Calculated properties

ilmenite-type zinc metagermanate [R-3] | HSE06 (remark: or more) | minimum vertical separation between the two lowest conduction bands near the CBM (HSE06) 3 eV
rhombohedral ZnInGaO₄ (indium gallium zinc oxide) [R3m] | HSE06 (remark: or more) | minimum vertical separation between the two lowest conduction bands near the CBM (HSE06) 3 eV
delafossite CuGaO2 [R-3m] | HSE06 (remark: or more) | minimum vertical separation between the two lowest conduction bands near the CBM (HSE06) 3 eV
thortveitite-type indium disilicate | HSE06 (remark: or more) | minimum vertical separation between the two lowest conduction bands near the CBM (HSE06) 3 eV
orthorhombic strontium praseodymium indium telluride Sr₂PrInTe₅ [Cmc2₁], carriers: both | HSE06 (remark: without spin-orbit coupling) | minimum vertical separation between the two lowest conduction bands near the CBM (HSE06) 0.17 eV | minimum vertical separation between the two lowest conduction bands near the CBM (HSE06, up to 5 eV) 0.17 eV | smallest principal hole effective mass (HSE06) 0.61 m_e | largest principal hole effective mass (HSE06) 3.66 m_e | hole density-of-states effective mass (HSE06) 1.98 m_e | assured valence-band density of states effective mass at the HSE06 level 1.98 m_e